First-principles data

We ran r2SCAN0 on C18H12P4 (P-1) (at 2 GPa) and found that its theoretical smallest direct gap is 1.685 eV.
We ran r²SCAN on Bi2Ge3O9 (P63/m) (+1.5% biaxial strain in the (0001) plane, other dimensions held) and found that its energy relative to the unstrained cell is 1.962 meV/atom and its mean in-plane stress, positive in tension is 1.771 GPa.
When pyrochlore Lu2Pt2O7 (-3.6% biaxial strain in the (111) plane) is calculated with HSE06, the theoretical band gap is 3.18 eV.
We ran PBEsol+DMFT on cubic Al1 Co1 Ir1 Mn1 (No. 216) and found that its largest lasting moment of a d shell in the paramagnet is 3.495 μB and its largest instantaneous moment of a d shell is 3.674 μB.
When tetragonal F1 La1 Nb2 Ni1 O7 (No. 123) is calculated with AM05, the largest spin moment on one atom is 1.600 μB.
When triclinic Ga1 O4 Ta1 (No. 1) is calculated with r²SCAN, the volume is 12.7 Å³/atom.
We ran PBEsol+DMFT on monoclinic C4 Ta1 V2 W1 (No. 12) and found that its theoretical band gap is 0.00 eV.
We ran r2SCAN+D3(BJ) on monoclinic C4H10Se (No. 4) (at 4 GPa) and found that its theoretical smallest direct gap is 3.669 eV.
We ran MS0 on monoclinic Pd1 Sc2 Si2 (No. 12) (+1.2% uniaxial strain along [001]) (remark: doubtful: the average over energy may be far from the value at the Fermi level itself, and can even change the other way) and found that its density of states within about 0.2 eV of the Fermi level is 0.665 states/eV per atom.
When Nb2Ge (I4/mmm) is calculated with MS0, the volume is 16.8 Å³/atom.
When cubic Ge1 Mg2 O4 (No. 227) (at 10 GPa) is calculated with GGA-PBEsol, the mean electron mass is 0.34 m_e.
When rhombohedral O6 Sc1 Y3 (No. 146) (+1.6% uniaxial strain along [0001]) is calculated with r²SCAN, the volume is 13.9 Å³/atom.